DFT results

amorphous Ga-Zn oxide (Ga:Zn = 5:1), O atom (bonded to 2 Ga and 1 Zn at 1.84 to 1.96 Å), defect-free, quenched sample 7; LAK on r²SCAN geometries (remark: such values missed their lab check; a learned potential made the glass); electric quadrupole coupling constant C_Q of the O-17 nucleus: 4.47 MHz
originally adsorbate-free NiSi(010) (space group setting Pnma, shortest cell edge b) after an uptake of 3.5 O atoms/nm², reaction H2O(g) → O(surface) + H2(g), 1.13 nm² cell; RPBE//r²SCAN+rVV10 (remark: not checked against measurements; a rebuilt layer, which a real surface needn't reach; the starting surface has a lower form); cumulative average reaction energy up to this coverage, starting from zero: -0.89 eV